Simulation summary

[r2SCAN] MgTa2B6 [R-3m], (11-23) surface, slab: large: adsorption energy of H by r2SCAN = -1.08 eV, adsorption energy of N by r2SCAN = -1.60 eV, adsorption energy of H less that of N by r2SCAN = 0.52 eV
[r2SCAN+rVV10] LaKTeSe [No. 160]: bulk modulus = 32 GPa
[r2SCAN] ZnSr₂O₃(001) [No. 71]: surface energy = 0.75 J/m2
[r2SCAN] YCuAl [P-62m], (11-20) surface: surface energy = 1.46 J/m2